{"formula": "ZnInGaGeAs4", "sg": "I-4", "case": "(110) surface plane", "xc": "DFT (r2SCAN)", "remark": "may be polar", "surface formation energy [J m-2]": 0.71}
{"formula": "CuAl2Si2As5", "sg": "C2", "case": "(11-2) surface plane", "xc": "DFT (r2SCAN)", "remark": "may be polar", "surface formation energy [J m-2]": 0.81}
{"formula": "Cd2AuAlS4", "sg": "I-42m", "case": "(101) surface plane", "xc": "DFT (r2SCAN)", "remark": "may be polar", "surface formation energy [J m-2]": 0.50}
{"formula": "La8BiS7", "sg": "Fm-3m", "case": "(100) surface plane", "xc": "DFT (r2SCAN)", "surface formation energy [J m-2]": 0.59}
{"formula": "Ca2PdH4", "sg": "Pnma", "case": "(001) surface plane", "xc": "DFT (r2SCAN)", "surface formation energy [J m-2]": 0.71}
{"formula": "Nb19Ge5", "sg": "P-3", "case": "(10-14) surface plane", "xc": "DFT (r2SCAN)", "surface formation energy [J m-2]": 2.19}
{"formula": "Sn3Ta4O13", "sg": "R3", "case": "(10-14) surface plane", "xc": "DFT (r2SCAN)", "surface formation energy [J m-2]": 0.98}
{"formula": "HfZrCu", "sg": "Fmmm", "case": "(011) surface plane", "xc": "DFT (r2SCAN)", "surface formation energy [J m-2]": 1.91}
{"formula": "ScBeB", "sg": "P6_3/mmc", "case": "(10-12) surface plane", "xc": "DFT (r2SCAN)", "surface formation energy [J m-2]": 1.92}
{"formula": "La2BeSiO6", "sg": "Fm-3m", "case": "(210) surface plane", "xc": "DFT (r2SCAN)", "surface formation energy [J m-2]": 0.91}
{"formula": "CoBO3", "sg": "R-3c", "case": "(10-17) surface plane, spin polarization neglected", "xc": "DFT (r2SCAN)", "remark": "may be polar", "surface formation energy [J m-2]": 1.91}
{"formula": "PdCdAs", "sg": "I4/mmm", "case": "(001) surface plane", "xc": "DFT (r2SCAN)", "surface formation energy [J m-2]": 0.69}
{"formula": "NaPrSnSe3", "sg": "Imm2", "case": "(105) surface plane", "xc": "r2SCAN+rVV10", "surface formation energy [J m-2]": 0.44}
{"formula": "Mg4P6N12Te", "sg": "I-43m", "case": "(110) surface plane", "xc": "DFT (r2SCAN)", "surface formation energy [J m-2]": 1.94}
{"formula": "Cd2TeS", "sg": "R3m", "case": "(11-20) surface plane", "xc": "DFT (r2SCAN)", "surface formation energy [J m-2]": 0.24}
{"formula": "sulfuryl dichloride", "sg": "Fdd2", "case": "(010) surface plane", "xc": "r2SCAN+rVV10", "surface formation energy [J m-2]": 0.12}
{"formula": "InPb2Bi", "sg": "P-6m2", "case": "(11-22) surface plane", "xc": "r2SCAN+rVV10", "surface formation energy [J m-2]": 0.49}
{"formula": "CsCl-type FeCo", "case": "(211) surface plane", "xc": "DFT (r2SCAN)", "surface formation energy [J m-2]": 2.92}
{"formula": "Ag3Ge5P6", "sg": "I-43m", "case": "(100) surface plane", "xc": "r2SCAN+rVV10", "surface formation energy [J m-2]": 1.24}
{"formula": "Hf3CoRh2Bi3", "sg": "Imm2", "case": "(010) surface plane, spin polarization neglected", "xc": "DFT (r2SCAN)", "surface formation energy [J m-2]": 1.43}
{"formula": "TlSbSeS", "sg": "P-1", "case": "(1-10) surface plane", "xc": "r2SCAN+rVV10", "surface formation energy [J m-2]": 0.29}
{"formula": "CuBS2", "sg": "I-42d", "case": "(110) surface", "xc": "DFT (r2SCAN)", "surface formation energy [J m-2]": 0.36}
{"formula": "γ-tellurium(IV) oxide", "sg": "P2_12_12_1", "case": "(100) surface plane", "xc": "DFT (r2SCAN)", "surface formation energy [J m-2]": 0.39}
{"formula": "Ca2Pt3In", "sg": "R-3m", "case": "(10-17) surface plane", "xc": "DFT-PBEsol", "surface formation energy [J m-2]": 1.21}
{"formula": "CoGa4N5", "sg": "P3m1", "case": "(0001) surface plane", "xc": "DFT (r2SCAN)", "surface formation energy [J m-2]": 2.14}
{"formula": "Ru2TiSb", "sg": "I4/mmm", "case": "(100) surface plane", "xc": "r2SCAN+rVV10", "surface formation energy [J m-2]": 1.21}
{"formula": "La4PtCTe2", "sg": "R-3m", "case": "(01-18) surface", "xc": "DFT (r2SCAN)", "surface formation energy [J m-2]": 0.49}
{"formula": "titanium(IV) fluoride", "sg": "I4/mmm", "case": "(101) surface plane", "xc": "r2SCAN+rVV10", "surface formation energy [J m-2]": 0.29}
{"formula": "Ba4CaSb3O12", "sg": "Im-3m", "case": "(210) surface plane", "xc": "DFT (r2SCAN)", "surface formation energy [J m-2]": 0.77}
{"formula": "Cs3AlO3", "sg": "C2/m", "case": "(13-1) surface plane", "xc": "DFT (r2SCAN)", "surface formation energy [J m-2]": 0.30}
{"formula": "Zr2NbAl", "sg": "Cmcm", "case": "(111) surface plane", "xc": "DFT (r2SCAN)", "surface formation energy [J m-2]": 1.99}
{"formula": "Sr2C3", "sg": "I-43d", "case": "(211) surface", "xc": "DFT-PBEsol", "surface formation energy [J m-2]": 0.70}